C on the N site in c-BN (charge -1) was studied in HSE06 hybrid DFT, where its C-B bond length (4 nearest B atoms) equals 1.55 Å and its C–B stretching force constant for the 4 nearest B neighbors equals 17.6 eV/Å².